diamond cubic Si, complex of O at an interstitial site and a substitutional Al dopant, spin state with total moment 0 μB for defect charge +1 and 1 μB for defect charge 0; HISS (remark: one charge is never the lowest (negative U); from an extrapolated curve; such values missed their lab check); ΔE_rel at q = +1, initial geometry q = 0: 0.80 eV; ΔE_rel at q = 0, initial geometry q = +1: 1.10 eV
HfZrO4 in Pc, Ti on Hf's site, net spin 1 μB at charge -1 and 2 μB at charge -2; DD-r2SCAN (remark: such values missed their lab check); ΔE_rel at q = -1, initial geometry q = -2: 0.99 eV; HR factor, q = -1, starting at the q = -2 geometry: 16; ħΩ (charge -1, -1/-2 configuration coordinate): 55 meV; ΔE_rel at q = -2, initial geometry q = -1: 0.90 eV; HR factor, q = -2, starting at the q = -1 geometry: 16; ħΩ (charge -2, -1/-2 configuration coordinate): 50 meV
InGaZnO4 in P2/m, No. 10, complex of interstitial O and interstitial O, ordered cation arrangement, net magnetization 0 μB (q = 0), 1 μB (q = -1), local-minimum rather than ground-state structure for q = 0; r²SCAN (remark: a lower electronic state was found; it has rearranged away from the named sites; one charge is never the lowest (negative U); the pair isn't bound at some charges; from an extrapolated curve; such values missed their lab check); ΔE_rel at q = -1, initial geometry q = 0: 3.81 eV